First-principles data

Q: What does r²SCAN + SOC give for BaCu₂SiTe₄ [I222] (remark: The undoped crystal's own electrons and holes change the coefficient by 10 μV/K or more up to 10¹⁹ per cm³ at 300 K, up to 10¹⁹ at 600 K and up to 10²⁰ at 900 K, and the second set's often at heavier doping and lower temperature too. Those values, of which some even have their sign reversed, hang on the gap, and on giving electrons and holes the same relaxation time. r2SCAN usually makes a gap too narrow. HSE06 gives these bands a gap of 0.59 eV)?
A: The intrinsic σ/τ along the a axis at 300 K is 0.12 ×10¹⁸ per Ω m s, the intrinsic σ/τ along the a axis at 600 K is 0.75 ×10¹⁸ per Ω m s, the intrinsic σ/τ along the a axis at 900 K is 1.8 ×10¹⁸ per Ω m s, the σb/τ (undoped, 300 K) is 0.15 ×10¹⁸ per Ω m s, the σb/τ (undoped, 600 K) is 0.95 ×10¹⁸ per Ω m s and the σb/τ (undoped, 900 K) is 2.2 ×10¹⁸ per Ω m s.

Task: estimate the r2SCAN meta-GGA result for Au3SnP7 [P21/m].
Answer: rms atomic displacement of gold per Cartesian direction at 0 K 0.036 Å, rms atomic displacement of tin per Cartesian direction at 0 K 0.037 Å and rms atomic displacement of phosphorus per Cartesian direction at 0 K 0.046 Å

Task: estimate the r2SCAN meta-GGA result for Sr₃Al₂N₄ [Pnna] (T = 300 K).
Answer: κ_lat 3.7 W/m-K, isotopically pure κph 3.8 W/m-K, lattice thermal conductivity κL for 100 nm grains 3.0 W/m-K, phonon thermal diffusivity Dph 1.8 mm²/s, CV/V 2.05 MJ/(m³ K) and heat-capacity-weighted relative anharmonic linewidth (% of phonon frequency) 1.8

Q: What does r²SCAN+rVV10 and r²SCAN give for GeSi₂Se₆ [C2/c]?
A: The wavenumber ν̃ of the most intense IR line is 412 cm^-1, the highest infrared intensity among the vibrational modes is 516 km/mol, the infrared intensity sum is 2865 km/mol and the highest longitudinal-optic (LO) polar mode frequency is 474 cm^-1.